First-principles data

Compound; System; Method; Remark; Result
free-standing Hf0.5Zr0.5O2 slab (parent phase: polar orthorhombic Pca21, orientation: (110), cation layers: 8); bare slab strained biaxially to +3%, with c as the polar axis and Hf planes alternating with Zr planes; one-shot HSE06 on r2SCAN+rVV10 orbitals and geometries; "not checked against measurements; the k-mesh can miss a band edge"; "ionization energy averaged over both surfaces 6.87 eV; electron affinity χ (two-surface average) 1.48 eV; computed VBM–CBM gap (counting any surface states) 5.38 eV"
m-ZrO2 (011) slab in vacuum (P21/c, 12 cation layers); bare surfaces; one-shot HSE06 on r2SCAN+rVV10 orbitals and geometries; "this method missed its lab check; the k-mesh can miss a band edge"; ionisation potential from the bulk valence band maximum averaged over the two faces 7.01 eV
free-standing HfO2 slab (parent phase: polar orthorhombic Pca21, orientation: (001), cation layers: 5); polar axis along c, clean surfaces, labeled by the as-cut polarization; r2SCAN+rVV10; "not checked against measurements; the film left that phase as it relaxed, and what it became depends on the search; the k-mesh can miss a band edge"; "ionization potential of the positively poled surface 7.45 eV; IE of the P⁻ face 7.48 eV; E_vac − E_CBM at the positive polar face 3.27 eV; electron affinity (EA) on the face with negative polarisation charge 3.30 eV; computed VBM–CBM gap (counting any surface states) 4.18 eV"